Be₃Ni₂Si in P-3m1 by PBEsol → volume per atom 9.2 Å³ per atom
CuGaGe2N4 in I-4, temperature: 300 by r2SCAN+rVV10 → r2SCAN-BTE phonon thermal conductivity at 300 K, maximised over all directions 26.99 W/(m K), isotope-pure κph at T = 300 K, averaged over directions (BTE, r2SCAN) 24.28 W/(m K), τ_4ph⁻¹/τ_tot⁻¹ for heat-carrying modes (r2SCAN-BTE, T = 300 K) 12.3 %, cutoff MFP giving half of the total lattice thermal conductivity at 300 K by the BTE with the r2SCAN meta-GGA 214.5 nm, r2SCAN phonon thermal conductivity in the a direction at 300 K from Boltzmann transport theory 21.85 W/(m K), lattice contribution to the thermal conductivity along b at 300 K (Boltzmann transport, r2SCAN meta-GGA) 21.85 W/(m K)
Be₂SiAs₂Te in I-4m2 by r2SCAN+rVV10 → crystal density 4.51 g cm⁻³, signed distance to the hull of all other phases (positive above) 17 meV atom⁻¹, atomization energy per atom 3.87 eV/atom
(110) MoHfKCsN₄ surface in P2₁3 by r2SCAN → γ_surf 1.18 J/m²